Crystal & Symmetry & Case & Functional & Computed band gap Eg [eV] \\
\hline
orthorhombic ZnSiN2 & Pna21 & -0.5% biaxial strain in the (001) plane & TPSS & 3.5 \\